{"compound": "polar Pca2₁ orthorhombic Hf0.5Zr0.5O2", "system": "in-plane lattice fixed to the polar phase's (001) plane at -1% biaxial strain, most stable orientation of this phase, one Hf16Zr16O64 special quasirandom structure", "method": "r2SCAN+rVV10", "average effective coordination number of Hf": 6.8, "average bond length of Hf [Å]": 2.126, "average effective coordination number of Zr": 6.8, "average bond length of Zr [Å]": 2.137, "average effective coordination number of O": 3.4, "average bond length of O [Å]": 2.130}